According to a collision-limit estimate on PBE0-D3(BJ), the gas-phase reaction NbF5(thf) → NbF5 + THF (thf: tetrahydrofuran) (remark: not checked against measurements) has a log10 of the upper-bound first-order rate constant (s⁻¹) in the high-pressure limit at 200 °C of 7.3, a log10 of the upper-bound first-order rate constant (s⁻¹) in the high-pressure limit at 300 °C of 9.2 and a log10 of the upper-bound first-order rate constant (s⁻¹) in the high-pressure limit at 400 °C of 10.5.
At the rev-vdW-DF2 level, one C atom filling a single Ru vacancy in the uppermost plane of the Al/Ru-terminated RuAl (110) facet (off-site relaxation of C) shows a Δz of C from the topmost clean-surface atoms (positive outward) of -0.87 angstrom, an off-centre displacement of the carbon atom of 2.13 angstrom, a C–Ru nearest-neighbour distance of 1.92 angstrom, a C–Al nearest-neighbour distance of 2.00 angstrom, a net Bader charge of C of -1.38 e and a largest atomic displacement in the host lattice of 0.75 angstrom.